DFT results

BeCdSn2P4 (I-4), (100) surface, 8.5 Å film
functional: HSE06@PBE
ionization potential: 5.14 eV

ordered AlP0.25As0.75 (Pmm2, No. 25), substitutional Pb impurity at the Al site (next to 4 As), 1 in 16
functional: PBE+D3(BJ)
remark: doubtful: the moment doesn't fit the electron count, so bands are partly filled on this k-mesh
calculated largest Eg near the Fermi energy: 0.896 eV
calculated gap between the highest occupied and lowest unoccupied levels: 0.000 eV